{"compound": "O vacancy with added 2 H near the interface of SiO2 on the polar faces of 4H-SiC", "system": "in a-SiO₂ 0.7 Å from interface 2, the C-face 4H-SiC(000-1)/a-SiO₂ interface", "method": "TASK", "remark": "one site in one model; shallow levels aren't counted", "stable charge across the gap of 4H-SiC [e]": 0.00}